Y2Fe2O5 [Pbam] by PBE+U → volume 12.4 Å³/atom
Ta2VO6 [Cmmm] by DFT-PBE → density 8.090 g/cm³, mean distance to the nearest neighbour 1.986 Å, lattice constant a 6.726 Å, lattice constant b 6.810 Å, lattice constant c 9.121 Å
WGe2 [I4/mmm] by PET-OMAD-S (machine-learned potential) → formation energy -0.03 eV/atom
Cd4Sn3Pb [I-42m] by r2SCAN+SOC → density of states within about 0.2 eV of the Fermi level 0.533 states/eV per atom
CsGaRe2O6 [P4/mmm] by MACE-MPA-0 (machine-learned potential) (remark: without LO-TO splitting) → highest zone-center phonon 659 cm-1
KScSTe [R3m] by PET-OMat-S (machine-learned potential) → lowest optical phonon at the zone centre (negative if imaginary) 93.68 cm⁻¹
MnFeNi6 [P4/mmm], (001) biaxial strain, ε = -3.6% by MEAM (force field) → energy relative to the unstrained cell 25.50 meV/atom, mean in-plane stress, positive in tension -10.74 GPa
AlBN2 [P3m1], (0001) biaxial strain, ε = +4.5% by DFT-PBEsol → lattice constant a 2.979 Å, lattice constant c 4.586 Å, density 3.100 g/cm³, mean distance to the nearest neighbour 1.665 Å, shortest distance from B to its first shell of neighbours 1.511 Å, longest distance from B to its first shell of neighbours 1.511 Å